{"compound": "a-SiO2 with OH coverage of 4.1 nm⁻²", "system": "C atom (in C5H15N2Si; bonded to 3 H and N; one of 4 alike) of the adsorbed product of the step O-H* + SiMe2(NMe2)2 → O-SiMe(NMe2)2* + CH4, coverage 0.69 per nm²", "method": "r2SCAN+rVV10", "remark": "one small patch, and a learned potential made the glass; the surface is metastable, as it has a lower form; the product may have lower forms", "shortest C–H bond [Å]": 1.09, "longest C–H bond length [Å]": 1.10, "bond distance R(C–N) [Å]": 1.45, "height z (z = 0 at the top heavy atom of the adsorbate-free surface) [Å]": -0.9}
{"compound": "bare Ru(0001)", "system": "C atom (bonded to 3 H and C; one of 3 alike) of intact adsorbed (2,4-dimethylpentadienyl)(ethylcyclopentadienyl)ruthenium, coverage 0.99 per nm²", "method": "r2SCAN+rVV10", "remark": "partly dissociated, with a bond stretched by over 18%", "shortest C–H bond [Å]": 1.09, "longest C–H bond length [Å]": 1.10, "C-C bond distance [Å]": 1.51, "height z (z = 0 at the top heavy atom of the adsorbate-free surface) [Å]": 3.6}